SbSBr in Pnma / PBE+D3(BJ) (remark: without LO-TO splitting) / highest zone-center phonon 314 cm-1